Simulation summary

Calculations on cubic perovskite cesium lead bromide with PW91 yield an effective mass of electrons of 0.23 m_0.
Calculations on monoclinic InGa2Al3P6 [Pm] (+1.5% biaxial strain in the (010) plane) with DFT (PBEsol) (remark: doubtful) yield an effective mass of electrons of 0.39 m_0.